crystal; space group; functional; result
Y3Pt4Si6; P21/m; DFT (r2SCAN); "states at the Fermi level per eV per atom of its element (Y 4d) 0.51; states at the Fermi level per eV per atom of its element (Pt 5d) 0.16; states at the Fermi level per eV per atom of its element (Si 3p) 0.26"
Sc4PtGe3; Pmm2, #25; DFT (r2SCAN); "states at the Fermi level per eV per atom of its element (Sc 3d) 0.77; states at the Fermi level per eV per atom of its element (Pt 5d) 0.17; states at the Fermi level per eV per atom of its element (Ge 4s) 0.008; states at the Fermi level per eV per atom of its element (Ge 4p) 0.35"
GdIrSi; Pnma, #62; DFT (r2SCAN); "states at the Fermi level per eV per atom of its element (Gd 5d) 0.37; states at the Fermi level per eV per atom of its element (Gd 4f) 0.022; states at the Fermi level per eV per atom of its element (Ir 5d) 0.29; states at the Fermi level per eV per atom of its element (Si 3p) 0.20"
Pd9BiSb2; P4/mmm, #123; DFT (r2SCAN); "states at the Fermi level per eV per atom of its element (Pd 4d) 0.69; states at the Fermi level per eV per atom of its element (Bi 6s) 0.069; states at the Fermi level per eV per atom of its element (Bi 6p) 1.13; states at the Fermi level per eV per atom of its element (Sb 5s) 0.058; states at the Fermi level per eV per atom of its element (Sb 5p) 1.06"
Pd6AuSb; P4/mmm, #123; DFT (r2SCAN); "states at the Fermi level per eV per atom of its element (Pd 4d) 0.68; states at the Fermi level per eV per atom of its element (Au 5d) 0.20; states at the Fermi level per eV per atom of its element (Sb 5s) 0.14; states at the Fermi level per eV per atom of its element (Sb 5p) 0.28"
ScHfRuIr; F-43m; DFT (r2SCAN); "states at the Fermi level per eV per atom of its element (Sc 3d) 0.10; states at the Fermi level per eV per atom of its element (Hf 5d) 0.16; states at the Fermi level per eV per atom of its element (Ru 4d) 0.23; states at the Fermi level per eV per atom of its element (Ir 5d) 0.18"
LuSi; Cmcm, #63; DFT (r2SCAN); "states at the Fermi level per eV per atom of its element (Lu 5d) 0.63; states at the Fermi level per eV per atom of its element (Lu 4f) 0.003; states at the Fermi level per eV per atom of its element (Si 3p) 0.15"
CaLaNiO4; I4mm, #107; r²SCAN+U; "states at the Fermi level per eV per atom of its element (Ca 3d) 0.010; states at the Fermi level per eV per atom of its element (La 5d) 0.017; states at the Fermi level per eV per atom of its element (La 4f) 0.008; states at the Fermi level per eV per atom of its element (Ni 3d) 0.24; states at the Fermi level per eV per atom of its element (O 2p) 0.14"
Ta4GeSi; P4/mcc, #124; DFT (r2SCAN); "states at the Fermi level per eV per atom of its element (Ta 5d) 0.70; states at the Fermi level per eV per atom of its element (Ge 4s) 0.007; states at the Fermi level per eV per atom of its element (Ge 4p) 0.078; states at the Fermi level per eV per atom of its element (Si 3p) 0.050"
Yb5Pt2; C2/c, #15; DFT (r2SCAN); "states at the Fermi level per eV per atom of its element (Yb 5d) 0.40; states at the Fermi level per eV per atom of its element (Yb 4f) 0.65; states at the Fermi level per eV per atom of its element (Pt 5d) 0.13"
Sr3La2PuTe6; C2/m, #12; r²SCAN+rVV10; states at the Fermi level per eV per atom of its element (Te 5p) 0.062
Mg3Sn2; R-3c, #167; DFT (r2SCAN); "states at the Fermi level per eV per atom of its element (Sn 5s) 0.016; states at the Fermi level per eV per atom of its element (Sn 5p) 0.32"